Measurements on In (I4/mmm) find a mean surface energy of 0.63 J/m² (generally measured just below melting point). When the (001) face of bcc indium metal (7.6 Å thick film) is calculated with revPBE (remark: doubtful: it includes the strain energy of another functional's geometry), the surface energy σ is 0.25 J/m².
When N(O) (site 2 of 3) in TiGe3O8 (C2/m, No. 12) (12.5% N doping) is calculated with PBEsol (remark: doubtful), the largest atomic spin magnetic moment is 0.310 μ_B.